rev-vdW-DF2 run on SiC(CH3)(NCH3)2 adsorbed on Ni/Si-terminated NiSi(010) (axes b < a < c) (remark: the surface itself rearranges; a pose that displaces a surface atom is lower) finished: adsorbate net charge from Bader charge analysis = -1.07 e, ΔΦ upon adsorption (1 adsorbate per 1.16 nm²) = -0.95 eV, highest harmonic vibrational frequency of the adsorbate = 3018 cm⁻¹
rev-vdW-DF2 run on Rh(hexafluoroacetylacetonate)(CO) fragment on Rh(100), hfac: hexafluoroacetylacetonate finished: adsorbate net charge from Bader charge analysis = -1.08 e, ΔΦ upon adsorption (1 adsorbate per 1.82 nm²) = 0.28 eV, highest harmonic vibrational frequency of the adsorbate = 3079 cm⁻¹
r2SCAN+rVV10 run on acetylacetone (enol) adsorbed on bare NiO(100), coverage 0.73 per nm², intact (remark: no Hubbard U) finished: Q_Bader(adsorbate), net = 0.00 e, VL shift upon adsorption = -0.74 eV, unsigned net spin moment of the adsorbate by Hirshfeld population analysis = 0.02 μB
rev-vdW-DF2 run on Ir(C2H4)2Cp adsorbed on Ir(111) precovered with 7.4 O per nm², surface cell area 1.61 nm² finished: adsorbate net charge from Bader charge analysis = 0.57 e, change in surface work function after adsorption = -1.74 eV, highest harmonic vibrational frequency of the adsorbate = 3163 cm⁻¹
rev-vdW-DF2 run on SiH2I adsorbed on Si-terminated tetragonal WSi2(112) precovered with 8.0 Cl per nm², 1.24 nm² cell (remark: the surface itself rearranges; the layer rearranges into a higher form than its reference, and a lower one may exist; the layer has a lower arrangement that the search missed; may include a further rebuilding of the surface) finished: adsorbate net charge from Bader charge analysis = 0.13 e, change in surface work function after adsorption = -0.21 eV, highest harmonic vibrational frequency of the adsorbate = 2164 cm⁻¹
r2SCAN+rVV10 run on SiH2(NHtBu)2 adsorbed on bare bixbyite In2O3(111), molecularly adsorbed at 0.56 per nm² (remark: at best metastable, as a reacted form is lower in r2SCAN+rVV10) finished: Q_Bader(adsorbate), net = 0.32 e, VL shift upon adsorption = -0.52 eV
rev-vdW-DF2 run on TaCl5 adsorbed on Si-terminated TaSi2(10-12) precovered with 17.7 Ta per nm², surface cell area 1.53 nm² (remark: the surface itself rearranges; an adsorbed state may be short-lived; it may split as it lands; the layer has a lower arrangement that the search missed) finished: adsorbate net charge from Bader charge analysis = -1.75 e, change in surface work function after adsorption = 0.55 eV, highest harmonic vibrational frequency of the adsorbate = 303 cm⁻¹
rev-vdW-DF2 run on HfCp2Cl adsorbed on Hf/N-terminated HfN(100) finished: adsorbate net charge from Bader charge analysis = -1.05 e, ΔΦ upon adsorption (1 adsorbate per 1.54 nm²) = 0.14 eV, highest harmonic vibrational frequency of the adsorbate = 3146 cm⁻¹